| crystal | symmetry | system | theory | remark | net μ_spin per cell [Bohr magnetons] | maximum atom-resolved spin moment [Bohr magnetons] |
|---|---|---|---|---|---|---|
| CaCrF5 | C2/m | Mn substituting for Cr (site 1 of 2), 1 in 4 | DFT (PBEsol) | - | 1 | 3.569 |
| Zn2Cd2SSe3 | Amm2, orthorhombic | neutral Cd monovacancy (V(Cd)), simulation box of 32 atoms | DFT-LDA | doubtful | 0.294 | 0.084 |